ωB97M-V//r2SCAN+rVV10 predicts that the reaction OH* + FC6H4NH2 → C6H5FN* + H2O on amorphous SiO$_{2}$ with 4.1×10¹⁴ OH/cm² (surface cell area 1.45 nm²) (remark: r2SCAN+rVV10 missed its lab check on barriers; one patch of a glass that a learned potential made; the slab has a lower form) has an activation barrier from the adsorbed state of 1.70 eV and a transition-state energy relative to the separated reactants of 0.55 eV.